Computed values

## Zr2Mo2CN3 [No. 44], +0.5% uniaxial strain along [010]
DFT (PBEsol) results
density of states within about 0.2 eV of the Fermi level: 0.428 states/eV per atom
energy relative to the unstrained cell: 0.483 meV/atom
uniaxial stress, positive in tension: 2.895 GPa

## In2SnS [No. 1]
r2SCAN meta-GGA results
density of states within about 0.4 eV of the Fermi level: 0.203 states/eV per atom
energy relative to the I-42d order: 55.72 meV/atom

## Cu3AsTe4 [No. 121]
PET-MAD-S 1.6 (machine-learned potential) results
shear modulus (Hill average): 19.47 GPa
Young's modulus (Hill average): 52.07 GPa
elastic constant C11: 70.69 GPa
elastic constant C12: 46.02 GPa
elastic constant C13: 44.29 GPa
elastic constant C33: 68.31 GPa

## H2MgF4 [C2/m]
r²SCAN+D3(BJ) results
formation energy: -2.52 eV per atom

## SiP2O7 [P63/m], +1% biaxial strain in the (0001) plane
DFT (PBEsol) results
energy relative to the unstrained cell: 0.663 meV/atom
mean in-plane stress, positive in tension: 1.406 GPa

## Cl [Cmce], at 3 GPa
PET-OMat-S+D3(BJ) (machine-learned potential) results
lowest optical phonon at the zone centre (negative if imaginary): 57.41 cm⁻¹

## Co2P [No. 139]
r²SCAN+rVV10 results
remark: doubtful
density of states within about 0.4 eV of the Fermi level: 0.541 states/eV per atom

## ordered Hf0.5Ti0.5Fe2 [No. 164]
optB88-vdW results
remark: doubtful: it includes the strain energy of another functional's geometry
formation energy: -0.30 eV per atom

## Ca3W2N6 [No. 139]
r2SCAN meta-GGA results
volume: 13.6 Å³ per atom

## FeIr2Rh [I-4m2]
vdW-DF-cx results
computed band gap: 0.00 eV

## CaAsP [No. 33]
DFT (PBEsol) results
formation energy: -0.58 eV per atom

## MgZn4SSe4 [No. 160], +0.75% biaxial strain in the (10-10) plane
MACE-MPA-0 (machine-learned potential) results
volume: 23.9 Å³ per atom

## C3H9ClSi [No. 11]
M08-SO results
computed smallest direct gap: 9.115 eV

## Sr3SiO [No. 62], +6.75% shear strain between [010] and [001]
DFT (PBEsol) results
remark: doubtful: the gap is so narrow that the bands may be inverted
hole mass (harmonic mean over directions): 0.156 m_e

## Sr4Ni3PtIn4 [Pm]
MACE-MPA-0 (machine-learned potential) results
shear modulus (Hill average): 22.67 GPa
Young's modulus (Hill average): 58.61 GPa
Poisson's ratio (Hill average): 0.293
longitudinal speed of sound in a polycrystal: 3.388 km/s
transverse speed of sound in a polycrystal: 1.834 km/s
elastic Debye temperature: 210.5 K

## MoRu3Ni2 [No. 38]
r2SCAN meta-GGA results
lattice constant a: 4.243 Å
lattice constant b: 2.679 Å
lattice constant c: 13.67 Å
density: 11.04 g/cm³
mean distance to the nearest neighbour: 2.588 Å
shortest distance from Mo to its first shell of neighbours: 2.562 Å